Calculated properties

| Crystal | Symmetry | Functional | κ_lat along the a axis at 300 K from the phonon Boltzmann equation in r2SCAN [W/(m·K)] | κ_ph(300 K) parallel to b from the Peierls–Boltzmann equation at the r²SCAN level [W/(m·K)] | Lattice contribution to the c-axis thermal conductivity at 300 K from Boltzmann transport theory at the r2SCAN level [W/(m·K)] | Λ_50 at 300 K (phonon BTE, r2SCAN) [nm] | κ_L (avg., isotopically pure, 300 K, r2SCAN-BTE) [W/(m·K)] | r2SCAN BTE 4ph share of heat-carrying phonon scattering at T = 300 K [%] |
|---|---|---|---|---|---|---|---|---|
| AlCu2BSe4 | I-4 | r2SCAN+rVV10 | 5.38 | 5.38 | 5.74 | 114.2 | 5.60 | 9.9 |